With r2SCAN+rVV10, we obtain for the interface between Mo(110) and polar orthorhombic hafnia-type HfO2(100) an interface distance d_int of 1.50 angstrom.
With r2SCAN+rVV10, we obtain for the interface between Ca(111) and α-cristobalite-type SiO2(001) an interface distance d_int of 0.40 angstrom.
Calculations on the interface between Sn(100) and HfGeO4(112) with r2SCAN+rVV10 yield an interface distance d_int of 2.09 angstrom.
Calculations on the interface between Nb(110) and O-terminated PtCoO2(01−11) with r2SCAN+rVV10 yield an interface distance d_int of 1.25 angstrom.
Calculations on the interface between Pb(001) and MgO(110) with r2SCAN+rVV10 yield an interface distance d_int of 2.56 angstrom.
Calculations on the interface between Au(111) and SnO2(110) with r2SCAN+rVV10 yield an interface distance d_int of 1.96 angstrom.
With r2SCAN+rVV10, we obtain for Pb(111) on TaN(110) (rock salt structure) an interface distance d_int of 2.50 angstrom.
With r2SCAN+rVV10, we obtain for Zn(0001) on Li2SiO3(100) (lithium metasilicate structure) an interface distance d_int of 2.45 angstrom.